Computed values

Within HSE06 on r2SCAN geometries, Sc on Al's site at the threading screw (c-type) dislocation in AlN in P63mc (Burgers vector [0001], line along [0001], lowest core structure found, one defect per 10.0 Å of line) (remark: not checked against measurements) is found to have an equilibrium charge state q at the dislocation core for EF = E_VBM + Eg/2 of 0.00 e, a stable q (bulk site, EF − EV = Eg/2) of 0.00 e, a charge transition level ε(0/-1) at the dislocation core, relative to the bulk VBM of 3.63 eV and a charge transition level ε(-1/-2) at the dislocation core, relative to the bulk VBM of 3.86 eV.
O on N's site next to interstitial H in BN in F-43m (charge 0, C3v symmetry, local vibrational mode: the 2nd highest of 2, a bend or wag of H across its bond to B, 2-fold degenerate) was studied in PBEsol at r2SCAN's lattice, where its harm. freq. equals 1858 cm⁻¹.
Within rev-vdW-DF2, adsorbed Ir(C2H4) on IrAl(110) (mixed Al/Ir termination, AlCl precoverage 5.9 nm⁻²) (slab area 1.02 × 10⁻¹⁴ cm² per cell) is found to have a shortest adsorbate-to-substrate Ir–Al bond distance of 2.54 Å, a shortest adsorbate-surface Ir-Ir bond length of 3.00 Å, an adsorbate Ir–C bond length of 2.14 Å, a maximum C-H bond length within the adsorbate of 1.10 Å and a C–C bond length in the adsorbate of 1.44 Å.
The F_N-Ge_Ga associate in alpha-gallium(III) nitride (net magnetization 1 μB (q = +2), 0 μB (q = +1)) was studied in DD-r2SCAN + one-dimensional multiphonon theory with HSE06 coupling (remark: one charge is never the lowest (negative U); the pair isn't bound at some charges; such values missed their lab check badly, and real capture can be far faster), where its hole trapping cross-section at 300 K, direct multiphonon mechanism, trap charge +1 before capture equals 1.6e-18 cm².